DFT results

* bare (010) β-Ga2O3, surface O atom (bonded to 2 Ga, and to Si of the adsorbate; 0.1 Å above the adsorbate-free surface's top heavy atom; O-Ga 1.90 to 2.23 Å, O-adsorbate Si 1.63 Å) beside reacted SiH(NMe2)3 (split into C4H12N2Si (on Ga and O), H (on Ga) and C2H6N (on Ga)), coverage 0.73 × 10¹⁴ cm⁻²: PBEsol ΔSCF on r2SCAN+rVV10 geometries (remark: its lab check passed, but had no case like this; the surface is metastable, as it has a lower form; other products may be lower) E_B(O 1s) (adsorbate-free surface E_vac = 0, calibrated to one experimental line) 537.17 eV, O 1s core-level shift with respect to the substrate line 0.74 eV
* reactant complex of the gas-phase protolysis Ru(Me-amd)2(CO)2 + (CH3)2NNH2 → Ru(CH3N(CH3)NH)(Me-amd)(CO)2 + HMe-amd, singlet; HMe-amd: N,N'-dimethylacetamidine, Me-amd: N,N'-dimethylacetamidinate: ωB97M-V//ωB97X-D3(BJ) (remark: not checked against measurements) enthalpy relative to the separated reactants at 298 K -29.7 kJ/mol
* the gas-phase addition WO2Cl2 + SiCl(CH3)3 → WO(Si(CH3)3(O))Cl3: transition-state theory with Eckart tunneling on ωB97M-V//ωB97X-D3(BJ) (remark: not checked against measurements; may be far slower at low pressure) base-10 logarithm of the high-pressure-limit probability of reaction per collision at 100 °C -14.7, base-10 logarithm of the high-pressure-limit probability of reaction per collision at 200 °C -13.0, base-10 logarithm of the high-pressure-limit probability of reaction per collision at 300 °C -11.8, base-10 logarithm of the high-pressure-limit probability of reaction per collision at 400 °C -10.9
* oxygen vacancy with an added hydrogen atom near the interface of Al2O3 deposited on GaN(0001), interface 1, GaN (0001) (Ga face)/amorphous Al2O3, d = 2.7 Å into the Al2O3: HISS (remark: one site in one model; a nearby site is lower; a lower state of another sort isn't counted; includes a wider rearrangement of the stack; not checked against measurements) binding energy with respect to free atomic hydrogen for a Fermi level at the GaN conduction-band edge (positive means favourable) 2.79 eV
* ZB GaAs, complex of As on the Ga site and N incorporated on the As sublattice, charge 0, C3v symmetry, local vibrational mode: the highest of 2, 2-fold degenerate: DFT-r2SCAN isotopic shift in harmonic frequency on replacing the defect's ¹⁴N with ¹⁵N -19.3 cm-1
* P3̅m1 HfS2 with As at 6.2×10²⁰ cm⁻³ on 2.08% of S sites, layered bulk, periodic dopants (q = 0), undoped r2SCAN+rVV10 cell, w/o SOC: TASK on r2SCAN+rVV10 geometries (remark: not checked against measurements) supercell magnetic moment per dopant atom 1 μ_B, spin magnetic moment at the As site 0.33 μ_B, magnetic moment on the ligands of As 0.05 μ_B
* unsupported w-GaN(10-10) film (P6_3mc, 6 cation layers), 2x1 cell, bare film, Al-doped at 1 Ga sites, cell area 33 Å², dopants at the surface cation sites: PBEsol on r2SCAN+rVV10 geometries (remark: the same calculation in r2SCAN+rVV10 missed its lab check) segregation energy E_seg relative to the slab centre (negative = favourable) -0.075 eV per Al
* amorphous In-Ga mixed oxide with a molar In-to-Ga ratio of 2:1, O atom (bonded to 1 In and 2 Ga; 2.58 Å from the defect) at interstitial H (charge -1; as H on metal; nearest metals Ga at 1.7 Å, In at 1.9 Å, In at 2.9 Å, In at 3.2 Å and Ga at 3.6 Å): DFT-r2SCAN (remark: such values missed their lab check; a learned potential made the glass; usually not the lowest form at this charge) oxygen-17 quadrupolar coupling C_Q 5.49 MHz, electric field gradient asymmetry parameter 0.41
* gas-phase abstraction Ru(PhEt)(chd) + F → Ru(cyclo[C(CH2CH2)CHCHCHCHCH])(chd) + HF, PhEt: ethylbenzene, chd: 1,3-cyclohexadiene: ωB97X-D3(BJ) first product's Hirshfeld charge on ruthenium 0.32 e, F-H distance (new bond, second product) 0.93 angstrom, Mayer bond order of the second product's new fluorine–hydrogen bond 0.97, Hirshfeld partial charge q(F) in the second product -0.22 e
* V_O near the GeO2/Ge(111) interface, 3.6 Å from interface 1 on the amorphous GeO2 side, bonded to 2 Ge atoms, E_F at the valence-band top of Ge, relative to molecular O2: DFT-HSE06 (remark: one site in one model; not checked against measurements) formation energy (q = 0) 3.10 eV, formation energy (q = -1) 4.69 eV, formation energy (q = -2) 5.89 eV
* adsorbed CH3CH2I → adsorbed CH3CHI + adsorbed H on Ir(111) bearing 2.5 Me-amd ligands per nm², 1.61 nm² cell, Me-amd: N,N'-dimethylacetamidinate: optB88-vdW//rev-vdW-DF2 (remark: the same calculation in rev-vdW-DF2 missed its lab check on clean surfaces' barriers; any barrier to entering the layer is left out) apparent activation energy relative to the gas-phase reactant 0.31 eV
* La_i in amorphous Ru46W28N26, initial guess: largest voids, structure relaxed, mean across sites: PBEsol on r2SCAN geometries (remark: not checked against measurements; a learned potential made the glass; an estimate, as the glass settled further at some sites) E_sol vs. bulk La -2.02 eV
* Si3N4 on the polar faces of Al0.25Ga0.75N, Si atom (bonded to 4 N at 1.74 to 1.91 Å; 4.1 Å from the defect's centre; 2.2 Å into the amorphous Si3N4 from the interface at the metal face (0001) of Al0.25Ga0.75N) at a Ga dangling bond (backed by three N) (charge +1; 1.1 Å into the Al0.25Ga0.75N from the interface at the metal face (0001) of Al0.25Ga0.75N) in a stack: r2SCAN ΔSCF on HSE06 geometries (remark: atoms' shifts narrowly missed their lab check; one small model of the interface; the frozen core made Si's shifts 12% too large in test molecules) Si 2p core-level shift with respect to the mean binding energy in the interior of a-Si3N4 without the defect 0.85 eV
* non-crystalline In–Ga–Zn oxide with [In]:[Ga]:[Zn] = 3:1:1, O atom (bonded to 1 In and 2 Zn; 3.94 Å from the defect) at interstitial H (charge -1; as H on metal; nearest metals Zn at 1.6 Å, In at 2.3 Å, In at 2.6 Å, Zn at 3.7 Å and Ga at 3.7 Å): HSE06 on r2SCAN geometries (remark: such values missed their lab check; a learned potential made the glass; usually not the lowest form at this charge; includes a lasting rearrangement of the glass) oxygen-17 quadrupolar coupling C_Q 4.58 MHz
* amorphous Ga-Zn mixed oxide with a molar Ga-to-Zn ratio of 1:1, O atom (bonded to 2 Ga and 1 Zn; 3.20 Å from the defect) at an O vacancy (charge 0; the missing O was bonded to 1 Ga and 3 Zn; nearest metals Zn at 1.6 Å, Zn at 1.6 Å, Zn at 1.9 Å, Ga at 2.2 Å and Ga at 3.2 Å): LAK on r2SCAN geometries (remark: such values missed their lab check; a learned potential made the glass) oxygen-17 quadrupolar coupling C_Q 5.16 MHz
* adsorbed F atom on the Cu(110) surface, 1.8 F/nm², most stable site: rev-vdW-DF2 (remark: has an imaginary mode, so a lower structure may lie near) imaginary vibrational frequency of F in the fixed host (lowest of three modes) 88 cm⁻¹, second lowest of the three F normal-mode frequencies in a rigid host 253 cm-1, highest of the three vibrational frequencies of F (host atoms fixed) 360 cm-1
* hexagonal GaN, Pt incorporated on the Ga sublattice, charge +2, spin 1/2, about Cs symmetry, nucleus: N with 4 Ga at 1.92 to 1.96 Å, 4.91 Å from the atom with the most spin, mean of 2 alike: DFT-HSE06 ¹⁴N isotropic hyperfine coupling constant 3.48 MHz, ¹⁴N dipolar HFCC A_dip (A∥ = A_iso + 2A_dip) 1.33 MHz, C_Q(¹⁴N) 0.18 MHz, asymmetry parameter η 0.28, ∫(ρ↑ − ρ↓) dV over the atom's Voronoi cell 0.024 electrons, s-orbital spin population in the atom's PAW sphere 0.002 electrons
* amorphous In-Zn mixed oxide with a molar In-to-Zn ratio of 2:1, O atom (of a hydroxyl; neighbours Zn at 2.06 Å (which has 4 O), In at 2.23 Å (6 O), In at 2.31 Å (6 O); H at 0.980 Å; 0.98 Å from the defect) at interstitial H (charge +1; as a hydroxyl; nearest metals In at 2.6 Å, Zn at 2.6 Å, In at 2.7 Å, In at 3.1 Å and In at 3.2 Å), spectral broadening 1 eV, measured ZnO peak used as the energy calibration standard: r2SCAN with a full core hole (remark: not checked against measurements; a learned potential made the glass; includes a lasting rearrangement of the glass) oxygen K-shell absorption cross-section σ at the spectrum's only peak 1.29 Mb
* bare AlN(10-10) surface, band of the symmetric N-C stretch of CH3 bonded to N (the lower in wavenumber of 2 such; one mode per cell) at the reacting site after the step Hf(NMe2)4 → Hf(NMe2)3* + NMe2*, A_cell = 0.9 nm²: rev-vdW-DF2 (remark: not checked against measurements; the product may have lower forms) absolute IR intensity A per cell (E-field perpendicular to the surface) 2.4 km/mol
* Janus WSSe homobilayer with atomic sequence Se-W-S-S-W-Se and stacking sequence AbA BcB from bottom to top, ε_xx = ε_yy = +4%, atomic planes listed from the bottom, A/B/C for anions and a/b/c for cations: DFT (LDA) (remark: not checked against measurements) interlayer gap Δz between the interfacial atomic planes 2.836 angstrom, potential step ΔV (upper minus lower vacuum) -109.0 mV, interlayer shear frequency ω_S in the rigid-layer model 18.8 cm-1, interlayer breathing mode frequency in the rigid-layer approximation 30.0 cm-1, VB1–VB2 splitting at K 119 meV, average electrostatic potential at the top-layer atoms relative to the bottom-layer atoms -109.4 mV
* bare Mo(110), band of the umbrella of CH3 bonded to C (one mode per cell) at the reacting site after the step Pt(MeCp)Me3 → Pt(MeCp)Me2* + Me*, 1.1 nm² cell: r2SCAN+rVV10 (remark: such values missed their lab check in r2SCAN+rVV10; other bonds also changed, which the equation doesn't show; the product may have lower forms) harmonic vibrational wavenumber ν̃ 1379 cm-1, ω_harm (D in place of H) 1072 cm-1
* gas-phase dissociative electron attachment e⁻ + VCl3(OSiMe3) → VCl3 + OSiMe3⁻: B2GP-PLYP-D3(BJ)//ωB97X-D3(BJ) (remark: not checked against measurements) thermodynamic threshold (T = 0 K) 1.46 eV
* amorphous In-Ga mixed oxide with a molar In-to-Ga ratio of 1:1, O atom (neighbours Ga at 1.99 Å (which has 5 O), In at 2.15 Å (5 O), In at 2.18 Å (6 O), In at 2.45 Å (5 O); 2.8 Å from the defect) at an O vacancy (charge +2; the missing O was bonded to 3 In; nearest metals In at 2.7 Å, In at 2.7 Å, Ga at 2.8 Å, In at 2.9 Å and In at 3.2 Å): LAK ΔSCF on r2SCAN geometries (remark: not checked against measurements; a learned potential made the glass; without the cell's charged background, about 0.2 eV higher per unit of positive charge) oxygen 1s core-level binding energy minus its mean value in the film without defects -0.12 eV
* NbAl3 in I4/mmm, D0₂₂, isotropic in-plane tension of (110), free to relax along the normal: DFT-r2SCAN average in-plane true stress at 0.8% biaxial strain 2.72 GPa, average in-plane true stress at 2% biaxial strain 6.41 GPa, average in-plane true stress at 4% biaxial strain 11.6 GPa, average in-plane true stress at 6% biaxial strain 15.7 GPa, average in-plane true stress at 8% biaxial strain 18.9 GPa, average in-plane true stress at 10% biaxial strain 21.3 GPa